First-principles data

[ωB97M-V//ωB97X-D3(BJ)] gaseous Os(OH)2, name: dihydroxoosmium: Os 6s character of the excess-electron orbital in the relaxed anion = 62 %, Os 5d character of the excess-electron orbital in the relaxed anion = 34 %, RMS radius of the excess-electron orbital in the relaxed anion = 1.8 Å